First-principles data

compound; case; method; remark; result
bare Co(0001); "surface Co atom (bonded to 9 Co, and to I of the adsorbate; 0.1 Å above the adsorbate-free surface's top heavy atom; one of 3 alike) beside reacted EtI (split into C2H5 (on Co) and I (on Co)), coverage 1.19 per nm²"; r²SCAN on r²SCAN+rVV10 geometries; other products may be lower; "Bader charge of Co (ground state) 0.04 e; Bader charge of Co (with the core hole, counting its charge) -0.07 e; local spin moment of Co (ground state) 1.81 μB; local spin moment of Co (with the core hole) 0.50 μB"
clean Si-Co-Si trilayer-terminated CoSi2(111); "surface Co atom (bonded to 7 Si, and to C of the adsorbate; 0.5 Å below the adsorbate-free surface's top heavy atom) beside reacted CF2 (split into CF (on Co and Si) and F (on Si)), surface coverage 0.91 nm⁻²"; r²SCAN on r²SCAN+rVV10 geometries; other products may be lower; "Bader charge of Co (ground state) -0.67 e; Bader charge of Co (with the core hole, counting its charge) -0.47 e"